{"compound": "gaseous AlMe2(SiMe3)", "system": "name: dimethyl(trimethylsilyl)aluminium", "method": "binary-encounter-Bethe (BEB) theory on Hartree-Fock orbitals with an ωB97M-V threshold", "remark": "not checked against measurements", "total EI cross section (10 eV) [Å²]": 0.471, "total EI cross section (12 eV) [Å²]": 1.25, "total EI cross section (15 eV) [Å²]": 3.23, "total EI cross section (20 eV) [Å²]": 8.58, "total EI cross section (30 eV) [Å²]": 15.6, "total EI cross section (50 eV) [Å²]": 20.9}
{"compound": "bare C54-TiSi2(001)", "system": "tetrakis(dimethylamido)hafnium adsorbed on a full inhibitor layer of bis(dimethylamino)dimethylsilane (bound by SiMe2(NMe2)2 → SiC4H12N* + C2H6N*; 1.3 per nm²), less one molecule per cell,, 1.57 nm² cell, gas at 10 Pa", "method": "transition-state theory on optB88-vdW//r²SCAN+rVV10", "remark": "not checked against measurements; the slab has a lower form; with estimated vibrations", "log10(θ) at adsorption-desorption equilibrium for the intact molecule, 250 °C, reactions ignored": 0.0}
{"compound": "clean Cu(100)", "system": "ordered monolayer of the carboxylic acid C9H18O2 (R-COOH → RCOO* + ½ H2, R = octyl)", "method": "optB88-vdW on rev-vdW-DF2 geometries", "remark": "not checked against measurements; a small difference, which magnifies errors", "grafting energy per additional molecule between grafting densities of 3.94 and 4.51 nm⁻² (negative = favourable) [eV]": -2.0, "grafting energy per additional molecule between grafting densities of 4.51 and 5.26 nm⁻² (negative = favourable) [eV]": -2.0}
{"compound": "Pd₅HgP", "space_group": "P4/mmm", "system": "after r2SCAN structural relaxation", "method": "PBEsol", "ρ₀λ product along a (constant mean free path approximation) [×10⁻¹⁶ Ω m²]": 14.6, "(ρ₀λ)_c, constant mean free path [×10⁻¹⁶ Ω m²]": 12.7, "ratio λ/⟨σ⟩ of mean free path to direction-averaged conductivity (constant λ) [×10⁻¹⁶ Ω m²]": 13.9}
{"compound": "Mo-on-Mo(110) thermal ALD with a Mo(EtPh)2 dose ahead of each H₂O dose", "system": "doses: 10 Pa for 2 s then 100 Pa for 10 s, with 5 s purges, PhEt: ethylbenzene", "method": "a mean-field microkinetic model on rev-vdW-DF2 (worse than guessing on published processes)", "remark": "this model missed its lab check; the model has no sink for the precursor's carbon, so any that stays limits growth; saturation is unsure, as dense layers rebuild the surface; no growth of Mo, with solid MoO2 favoured; that may be false, as this functional puts deposition too far uphill", "net GPC (Mo, 100 °C) [atoms/nm²]": 0.00}
{"compound": "elementary step Ru(CO)₂* → Ru(CO)* + CO* on Ru(0001) in the presence of 7.9 preadsorbed CO per nm²", "system": "1.02 nm² of surface per periodic cell", "method": "harmonic transition-state theory on RPBE//rev-vdW-DF2", "remark": "an adsorbed state may be short-lived; the barrier may be too high, as the path starts above the reactants' lowest state", "decadic logarithm of the forward rate coefficient in s⁻¹ at 200 °C": -1.3, "decadic logarithm of the forward rate coefficient in s⁻¹ at 300 °C": 1.2, "decadic logarithm of the forward rate coefficient in s⁻¹ at 400 °C": 2.9, "log₁₀(k_−1/s⁻¹), reverse step, per site with θ = 1 for each reacting adsorbate, T = 300 °C": 9.6}
{"compound": "amorphous InGaZnO4 (cooled at 270 K/ps)", "system": "Ga atom (bonded to 4 O; 2.76 Å from the defect) at interstitial H (charge -1; as a hydroxyl; nearest metals Zn at 2.4 Å, Ga at 2.4 Å, Ga at 2.8 Å, Ga at 3.4 Å and Ga at 3.6 Å)", "method": "r2SCAN", "remark": "not checked against measurements; a learned potential made the glass; metals trap two of the electrons, and in HSE06 such forms are almost never as stable as charge +1; includes a lasting rearrangement of the glass; without the cell's charged background, about 0.2 eV higher per unit of positive charge; with the core hole its sign may differ", "Ga 1s binding energy shift without final-state effects, relative to the Ga average in the defect-free film [eV]": -0.26, "initial-state chemical shift of the Ga 1s XPS binding energy from the same atom's defect-free value [eV]": -0.08}
{"compound": "cubic BAs", "space_group": "F4̄3m", "system": "H atom occupying an As lattice site, 1E20 defects/cm3, defect charge -1 e, 1 unpaired e⁻, H relaxed away from the ideal site, free-carrier scattering not included", "method": "r²SCAN + T-matrix and Boltzmann transport", "remark": "this method missed its lab check on dopants that give free carriers; leaves out scattering by the defect's spin or reorientation", "lattice contribution to the thermal conductivity at 200 K [W/m-K]": 142, "lattice contribution to the thermal conductivity at 400 K [W/m-K]": 88.4, "lattice contribution to the thermal conductivity at 600 K [W/m-K]": 70.9}
{"compound": "the gas-phase reaction NbCl4(SH) → NbCl4 + SH", "method": "ωB97M(2)//PBE0-D3(BJ)", "remark": "not checked against measurements", "DH_298 (bond dissociation enthalpy) [kJ/mol]": 218.1}
{"compound": "hydroxylated rutile SnO₂(110) with 4.7 terminal OH and 4.7 bridging OH per nm², with HBr adsorbed", "system": "coverage 0.78 per nm², reacted: split into Br (unbound) and H (on O), 1 Br-H bond opened", "method": "r²SCAN+rVV10", "remark": "not checked against measurements; depends on the slab's thickness; other products may be lower", "energy change on reactive adsorption of the gas-phase molecule (negative if exothermic) [eV]": -0.92}
{"compound": "CH₂CCH₂ adsorbed on the Al/Ir termination of IrAl(110)", "method": "rev-vdW-DF2", "ΔZPVE on adsorption [eV]": 0.09, "adsorbate net charge from Bader charge analysis [e]": -0.85, "work function change upon adsorption at one adsorbate per 1.02 nm² [eV]": -0.33, "highest harmonic wavenumber of the adsorbate [cm^-1]": 3014}
{"compound": "TiN(100) (clean surface)", "system": "C atom (bonded to 2 H, N and C; one of 3 alike) of intact adsorbed NEt3, surface coverage 0.86 nm⁻²", "method": "r²SCAN on r²SCAN+rVV10 geometries", "remark": "the hole is probably overscreened in this small cell", "C Bader charge (core-hole state, incl. hole charge) [e]": -0.78, "increase in the adsorbate's Bader electron population with the core hole (an overestimate of the charge transfer)": 0.52}